HSE06 on r²SCAN geometries run on a-InGaZnO4 obtained at a quenching rate of 3 K ps⁻¹, Zn atom (bonded to 4 O; 3.82 Å from the defect) (the higher in coupling of 2 such) at an O vacancy holding two H (charge 0; as two H on metals; the missing O was bonded to 2 In, 1 Ga and 1 Zn; nearest metals Ga at 1.7 Å, Zn at 2.0 Å, In at 2.2 Å, In at 2.6 Å and Zn at 3.3 Å) (remark: such values missed their lab check; a learned potential made the glass) finished: ⁶⁷Zn C_Q = 27.1 MHz